With r2SCAN+D4, we obtain for Nb₂O₄BrF (Cm, No. 8) a net spin moment of 0.00 Bohr magnetons per atom.